Simulation summary

When Ca3MgZn4 in P4/mmm, no. 123 is calculated with DFT-r2SCAN, the Im ε_inter at ħω = 3 eV is 5.7 and the Im ε_inter at ħω = 5 eV is 4.3.
We ran DFT-r2SCAN on Ca3ZnGa3 in C2/m, no. 12 and found that its Im ε_inter at ħω = 0.5 eV is 56, its Im ε_inter at ħω = 0.75 eV is 30, its Im ε_inter at ħω = 1 eV is 20, its Im ε_inter at ħω = 1.25 eV is 20, its Im ε_inter at ħω = 1.5 eV is 25 and its Im ε_inter at ħω = 2 eV is 17.
When Mg3CuGa2 in Ibam, no. 72 is calculated with DFT-r2SCAN, the Im ε_inter at ħω = 3 eV is 11 and the Im ε_inter at ħω = 5 eV is 3.1.
We ran DFT-r2SCAN on Ba3Pd8Au in R3m, no. 160 and found that its Im ε_inter at ħω = 0.5 eV is 39, its Im ε_inter at ħω = 0.75 eV is 32, its Im ε_inter at ħω = 1 eV is 17, its Im ε_inter at ħω = 1.25 eV is 15, its Im ε_inter at ħω = 1.5 eV is 15 and its Im ε_inter at ħω = 2 eV is 18.
When La2MgAu3Ga4 in P-4m2, no. 115 is calculated with DFT-r2SCAN, the Im ε_inter at ħω = 3 eV is 11 and the Im ε_inter at ħω = 5 eV is 7.4.
We ran DFT-r2SCAN on Ta2BC in Cmcm, no. 63 and found that its Im ε_inter at ħω = 3 eV is 19 and its Im ε_inter at ħω = 5 eV is 12.
When HfNiRhGa in F-43m is calculated with DFT-r2SCAN, the Im ε_inter at ħω = 3 eV is 16 and the Im ε_inter at ħω = 5 eV is 15.
We ran DFT-r2SCAN on Hf8C4ON3 in R-3m, no. 166 and found that its Im ε_inter at ħω = 3 eV is 3.5 and its Im ε_inter at ħω = 5 eV is 5.7.
We ran DFT-r2SCAN on Hf2IrB2 in P4/mbm, no. 127 and found that its Im ε_inter at ħω = 0.5 eV is 23, its Im ε_inter at ħω = 0.75 eV is 17, its Im ε_inter at ħω = 1 eV is 20, its Im ε_inter at ħω = 1.25 eV is 22, its Im ε_inter at ħω = 1.5 eV is 17 and its Im ε_inter at ħω = 2 eV is 16.
When ScMgAgIn in F-43m is calculated with DFT-r2SCAN, the Im ε_inter at ħω = 3 eV is 19 and the Im ε_inter at ħω = 5 eV is 8.5.
When La2NiSnN in P21/m, no. 11 is calculated with DFT-r2SCAN, the Im ε_inter at ħω = 0.5 eV is 23, the Im ε_inter at ħω = 0.75 eV is 36, the Im ε_inter at ħω = 1 eV is 20, the Im ε_inter at ħω = 1.25 eV is 12, the Im ε_inter at ħω = 1.5 eV is 10 and the Im ε_inter at ħω = 2 eV is 12.
We ran DFT-r2SCAN on Zr4InBi2 in I-42d, no. 122 and found that its Im ε_inter at ħω = 0.5 eV is 55, its Im ε_inter at ħω = 0.75 eV is 42, its Im ε_inter at ħω = 1 eV is 29, its Im ε_inter at ħω = 1.25 eV is 27, its Im ε_inter at ħω = 1.5 eV is 20 and its Im ε_inter at ħω = 2 eV is 15.